{"compound": "Mo_Mg-doped MgZnO₂ (Pmc21) at 12.5% site fraction, 2.6×10²¹ Mo/cm³", "system": "ordered alloy, periodic array of neutral dopants, at the undoped r2SCAN lattice, site symmetry 1, no spin-orbit coupling", "method": "TASK on r2SCAN geometries", "remark": "not checked against measurements; the host is distorted throughout the cell; another form is close in energy, and other methods may prefer it", "theoretical average energy of the spin-majority Mo d gap state, referenced to the valence-band maximum [eV]": 2.19, "theoretical bottom of the majority-spin molybdenum d band inside the band gap above the valence-band edge [eV]": 1.90, "theoretical top of the majority-spin-channel Mo d defect band in the gap, referenced to the VBM [eV]": 2.55, "electron filling of the spin-majority Mo d-derived gap level [%]": 100, "Mo character of the majority spin in-gap Mo d level [%]": 64}